Computed values

| compound | symmetry | functional | remark | formation energy [eV/atom] |
|---|---|---|---|---|
| WTaGe2 | R-3m | DFT-PBEsol | doubtful: it includes the strain energy of another functional's geometry | 0.5 |
| SbNb2VO10 | Pm | DFT-PBE | - | -2.2 |
| AlGaO3 | R3c | DFT-PBEsol | - | -2.5 |
| ordered Sn0.5Si0.5O2 | P63 | MACE-MPA-0 (machine-learned potential) | - | -2.2 |
| Zr4ZnGeC2 | P-6m2 | PET-MAD-S 1.6 (machine-learned potential) | - | -0.8 |
| Sn2Ag3Au3 | Pmm2 | DFT-PBEsol | - | 0.0 |
| ZrCrN2 | P4/mmm | DFT (LDA) | doubtful: it includes the strain energy of another functional's geometry | -1.3 |
| PbSc2Te4 | R-3m | rVV10 | - | -0.9 |
| SnCo3O4 | P3m1 | DFT-PBEsol | - | -0.7 |
| HfNbTa4C4 | C2/m | WC | doubtful: it includes the strain energy of another functional's geometry | -0.7 |
| LaBi2FeO6 | R3 | DFT (LDA) | doubtful: it includes the strain energy of another functional's geometry | -1.9 |
| TiSiC2 | P63mc | DFT-r2SCAN | doubtful: it includes the strain energy of another functional's geometry | -0.3 |
| MoNbSSe3 | P3m1 | PET-MAD-S 1.6 (machine-learned potential) | doubtful: it includes the strain energy of another functional's geometry | -0.9 |
| AlGa2BN2As2 | P3m1 | r2SCAN+rVV10 | doubtful: it includes the strain energy of another functional's geometry | -0.3 |
| VSiC2 | P3m1 | DFT-PBE | - | 0.0 |
| W2MoSi6 | C2/m | DFT-PBE | - | -0.4 |